## Y$_{4}$N$_{2}$Se$_{2}$S in C2/m, at 600 K
r²SCAN results
phonon frequency below which 50% of the heat is carried: 61 1/cm
phonon frequency below which 90% of the heat is carried: 182 1/cm

## YS$_{2}$ in C2/m, at 600 K
r²SCAN results
phonon frequency below which 50% of the heat is carried: 70 1/cm
phonon frequency below which 90% of the heat is carried: 156 1/cm

## RbAuO in I4/mmm, at 300 K
r²SCAN results
phonon frequency below which 50% of the heat is carried: 28 1/cm
phonon frequency below which 90% of the heat is carried: 68 1/cm

## FeZr2S4 in Cm, at 300 K
r²SCAN results
phonon frequency below which 50% of the heat is carried: 54 1/cm
phonon frequency below which 90% of the heat is carried: 102 1/cm